First-principles data

DFT (PBEsol) gives intermetallic BaNiGa₂ in R-3m, no. 166 a density of states within about 0.2 eV of the Fermi level of 0.742 states/eV per atom, a mean Fermi velocity of 4.393 10⁵ m/s, a Drude plasma energy (mean over directions) of 4.744 eV, a Drude plasma energy (in the basal plane) of 5.351 eV, a Drude plasma energy (along c) of 3.203 eV and a resistivity times mean free path, ρλ (mean over directions) of 11.73 10⁻¹⁶ Ω m².